Formula	System	Functional	Remark	Result
interstitial B in the Ru(0001) subsurface	B in its lowest-energy position at depths up to 2.15 Å, 1.7 atoms nm⁻²	rev-vdW-DF2	this method missed its lab check on pure metals	E_abs(B) vs. BH3(g) − 3/2 H2(g) (exothermic if < 0) -0.38 eV; energy relative to the B adatom 0.73 eV
subsurface H interstitial at the Si-terminated PtSi(011) surface	axes b < a < c, 1.3 H atoms/nm², most stable site up to 2.37 Å deep	RPBE on rescaled rev-vdW-DF2 geometries	the same calculation in rev-vdW-DF2 missed its lab check on pure metals; a host atom moved far off its site	dissolution energy of hydrogen (reference: 0.5 H2 gas, negative means exothermic) 0.99 eV
interstitial N in the Rh(110) subsurface	N in its lowest-energy position at depths up to 2.15 Å, 1.6 atoms nm⁻²	RPBE on rescaled rev-vdW-DF2 geometries	the same calculation in rev-vdW-DF2 missed its lab check on pure metals	E_abs(N) vs. NH3(g) − 3/2 H2(g) (exothermic if < 0) 1.86 eV; energy relative to the N adatom 0.99 eV
interstitial S in the subsurface of Si-terminated tetragonal MoSi2(112)	S in its lowest-energy position at depths up to 2.15 Å, 1.2 atoms nm⁻²	RPBE on rescaled rev-vdW-DF2 geometries	the same calculation in rev-vdW-DF2 missed its lab check on pure metals; metastable, as a structure with a displaced host atom lies over 1 eV lower	reaction energy for H2S(g) → S(absorbed) + H2(g) (negative if exothermic) 4.21 eV; energy relative to the S adatom 5.15 eV
interstitial O in the Ir(111) subsurface	O in its lowest-energy position at depths up to 2.15 Å, 1.7 atoms nm⁻²	RPBE on rescaled rev-vdW-DF2 geometries	the same calculation in rev-vdW-DF2 missed its lab check on pure metals	reaction energy for H2O(g) → O(absorbed) + H2(g) (negative if exothermic) 3.80 eV; energy relative to the O adatom 2.99 eV
subsurface O interstitial at the Si-terminated NiSi2(111) surface	2.0 O/nm², most stable site at a depth of 2.58–5.16 Å	BEEF-vdW on rescaled rev-vdW-DF2 geometries	the same calculation in rev-vdW-DF2 missed its lab check on pure metals; a whole plane shifted sideways, so it may depend on the slab's size	reaction energy for H2O(g) → O(absorbed) + H2(g) (negative if exothermic) 1.32 eV; energy relative to the O adatom 1.27 eV
subsurface H interstitial at the Al-terminated Al3Ta(110) surface	1.4 H/nm², most stable site at a depth of 2.15–4.3 Å	BEEF-vdW on rescaled rev-vdW-DF2 geometries	the same calculation in rev-vdW-DF2 missed its lab check on pure metals	dissolution energy of hydrogen (reference: 0.5 H2 gas, negative means exothermic) 0.67 eV; energy relative to the H adatom 0.55 eV
B at a subsurface interstitial site of Si-terminated C54-TiSi2(111)	axes a < b < c, 1.5 B atoms/nm², most stable site 2.15 to 4.3 Å deep	r2SCAN+rVV10 on rescaled rev-vdW-DF2 geometries	the same calculation in rev-vdW-DF2 missed its lab check on pure metals; the clean surface is partly reconstructed	E_abs(B) vs. BH3(g) − 3/2 H2(g) (exothermic if < 0) -0.15 eV; energy relative to the B adatom 0.46 eV
subsurface interstitial B under the Ru/Si-terminated CsCl-type RuSi(110) surface	1.4 B atoms/nm², most stable site 2.15 to 4.3 Å deep	BEEF-vdW on rescaled rev-vdW-DF2 geometries	the same calculation in rev-vdW-DF2 missed its lab check on pure metals	E_abs(B) vs. BH3(g) − 3/2 H2(g) (exothermic if < 0) 0.85 eV; energy relative to the B adatom 0.72 eV
subsurface interstitial F under the Al-terminated γ-TiAl(110) surface	indices of the four-atom cell, 1.5 F atoms/nm², most stable site up to 2.15 Å deep	r2SCAN+rVV10 on rescaled rev-vdW-DF2 geometries	the same calculation in rev-vdW-DF2 missed its lab check on pure metals; the slab may have a lower magnetic state	ΔE_abs = E(host + F) + ½ E(H2, gas) − E(host) − E(HF, gas) 0.54 eV; energy relative to the F adatom 2.15 eV
subsurface F interstitial at the Si-terminated Mo3Si(110) surface	F in its lowest-energy position at depths up to 2.15 Å, 1.5 atoms nm⁻²	r2SCAN+rVV10 on rescaled rev-vdW-DF2 geometries	the same calculation in rev-vdW-DF2 missed its lab check on pure metals	ΔE_abs = E(host + F) + ½ E(H2, gas) − E(host) − E(HF, gas) 4.20 eV; energy relative to the F adatom 5.42 eV
subsurface interstitial O under the Co/Si-terminated CoSi(100) surface	1.3 O atoms/nm², most stable site up to 2.15 Å deep	BEEF-vdW on rescaled rev-vdW-DF2 geometries	the same calculation in rev-vdW-DF2 missed its lab check on pure metals; the clean slab may be magnetic	reaction energy for H2O(g) → O(absorbed) + H2(g) (negative if exothermic) 2.57 eV
interstitial F in the subsurface of Si-terminated tetragonal WSi2(112)	F in its lowest-energy position at depths up to 2.15 Å, 1.2 atoms nm⁻²	r2SCAN+rVV10 on rescaled rev-vdW-DF2 geometries	the same calculation in rev-vdW-DF2 missed its lab check on pure metals	ΔE_abs = E(host + F) + ½ E(H2, gas) − E(host) − E(HF, gas) 2.36 eV; energy relative to the F adatom 4.37 eV
Al/Ni-terminated NiAl(110) with O in a subsurface interstitial position	1.4 O/nm², most stable site at a depth of 2.15–4.3 Å	BEEF-vdW on rescaled rev-vdW-DF2 geometries	the same calculation in rev-vdW-DF2 missed its lab check on pure metals	reaction energy for H2O(g) → O(absorbed) + H2(g) (negative if exothermic) 1.50 eV; energy relative to the O adatom 2.26 eV
Al/Sc-terminated Al3Sc(111) with P in a subsurface interstitial position	1.1 P/nm², most stable site at a depth of 2.15–4.3 Å	r2SCAN+rVV10 on rescaled rev-vdW-DF2 geometries	the same calculation in rev-vdW-DF2 missed its lab check on pure metals; a host atom moved far off its site; metastable, as a structure with a displaced host atom lies over 1 eV lower	E_abs(P) vs. PH3(g) − 3/2 H2(g) (exothermic if < 0) 1.14 eV; energy relative to the P adatom 2.62 eV
subsurface boron occupying an interstitial position in Al-terminated theta-CuAl2(001)	1.4 B/nm², most stable site at a depth of 2.15–4.3 Å	r2SCAN+rVV10 on rescaled rev-vdW-DF2 geometries	the same calculation in rev-vdW-DF2 missed its lab check on pure metals	E_abs(B) vs. BH3(g) − 3/2 H2(g) (exothermic if < 0) 0.13 eV; energy relative to the B adatom 0.23 eV
Al/Ir-terminated IrAl(110) with N in a subsurface interstitial position	N in its lowest-energy position at depths up to 2.15 Å, 2.0 atoms nm⁻²	rev-vdW-DF2	this method missed its lab check on pure metals	E_abs(N) vs. NH3(g) − 3/2 H2(g) (exothermic if < 0) 3.04 eV; energy relative to the N adatom 1.96 eV
Ni/Si-terminated NiSi(111) with C in a subsurface interstitial position	axes b < a < c, 1.3 C atoms/nm², most stable site 2.15 to 4.3 Å deep	r2SCAN+rVV10 on rescaled rev-vdW-DF2 geometries	the same calculation in rev-vdW-DF2 missed its lab check on pure metals	C absorption energy relative to CH4(g) − 2 H2(g) (negative if exothermic) 3.50 eV; energy relative to the C adatom 1.48 eV
interstitial C in the Pd(111) subsurface	C in its lowest-energy position at depths up to 2.15 Å, 1.7 atoms nm⁻²	BEEF-vdW on rescaled rev-vdW-DF2 geometries	the same calculation in rev-vdW-DF2 missed its lab check on pure metals	C absorption energy relative to CH4(g) − 2 H2(g) (negative if exothermic) 1.34 eV; energy relative to the C adatom -0.66 eV
subsurface B interstitial at the Si-terminated CoSi2(111) surface	B in its lowest-energy position at depths up to 2.58 Å, 2.0 atoms nm⁻²	RPBE on rescaled rev-vdW-DF2 geometries	the same calculation in rev-vdW-DF2 missed its lab check on pure metals; the thin clean slab is slightly more stable with its upper planes slid; metastable, as a structure with a displaced host atom lies over 1 eV lower	E_abs(B) vs. BH3(g) − 3/2 H2(g) (exothermic if < 0) 1.12 eV; energy relative to the B adatom 1.01 eV
interstitial P in the W(110) subsurface	1.8 P/nm², most stable site at a depth of 2.15–4.3 Å	RPBE on rescaled rev-vdW-DF2 geometries	the same calculation in rev-vdW-DF2 missed its lab check on pure metals	E_abs(P) vs. PH3(g) − 3/2 H2(g) (exothermic if < 0) 5.98 eV; energy relative to the P adatom 8.23 eV
subsurface C interstitial at the Al-terminated RuAl(100) surface	1.4 C/nm², most stable site at a depth of 2.15–4.3 Å	RPBE on rescaled rev-vdW-DF2 geometries	the same calculation in rev-vdW-DF2 missed its lab check on pure metals	C absorption energy relative to CH4(g) − 2 H2(g) (negative if exothermic) 2.70 eV; energy relative to the C adatom -0.11 eV
interstitial H in the Pt(111) subsurface	2.1 H/nm², most stable site at a depth of 2.15–4.3 Å	rev-vdW-DF2	this method missed its lab check on pure metals	dissolution energy of hydrogen (reference: 0.5 H2 gas, negative means exothermic) 0.63 eV; energy relative to the H adatom 1.13 eV
subsurface interstitial H under the ferromagnetic Ni(111) surface	2.1 H atoms/nm², most stable site up to 2.15 Å deep	BEEF-vdW on rescaled rev-vdW-DF2 geometries	the same calculation in rev-vdW-DF2 missed its lab check on pure metals	dissolution energy of hydrogen (reference: 0.5 H2 gas, negative means exothermic) 0.33 eV; energy relative to the H adatom 0.66 eV